First-principles data

optB88-vdW//r²SCAN+rVV10 run on Ru(0001) (clean surface), reaction butanal → C4H7O* + H* (by C-H scission), 1.01 nm² surface unit cell (remark: not checked against measurements) finished: energy of the adsorbed products relative to the separated reactants, with surface annealing = -1.74 eV
RPBE//rev-vdW-DF2 run on the reaction MoO2Cl2* + BH2* → MoO2Cl* + BH2Cl* on Mo(321) (remark: this method puts whole depositions too far uphill) finished: reaction energy with each species adsorbed separately = 0.75 eV